DFT results

When chromous fluoride (CrF$_{2}$) in #14 is calculated with GGA-PBE, the theoretical energy band gap is 0.87 eV.

We ran GGA-PBE on a γ-aluminum trihydride(010) slab (11.0 Å thick film) and found that its ionization energy is 6.27 eV.

When rhombohedral antimony(III) iodide is calculated with DFT-LDA, the electron effective mass m* is 0.45 m_0.

When neutral H at an interstitial site in Pt$_{3}$NiAl$_{4}$ in #146 (periodic cell with 32 atoms) is calculated with GGA-PBEsol, the density of states within about 0.4 eV of the Fermi energy is 0.143 states/eV per atom.

We ran revPBE on Bi substituting for W in a sheet of tungsten(IV) telluride (WTe$_{2}$) (25% Bi-doped, at an in-plane biaxial strain of -0.75%) and found that its work function is 4.28 eV.

We ran r²SCAN on Y4P2Se2S in P-42m (remark: doubtful: it includes the strain energy of another functional's geometry) and found that its formation enthalpy is -1.49 eV per atom.

We ran GGA-PBEsol on Ag2Cr3Se6Te in P-62m and found that its mean atomic volume is 19.0 Å³ per atom.

When an ordered SrZr$_{0.5}$Ti$_{0.5}$O$_{3}$(100) slab in #87 (8.4 Å thick film) is calculated with GGA-PBE, the theoretical direct gap E$_{g}$,dir is 3.015 eV.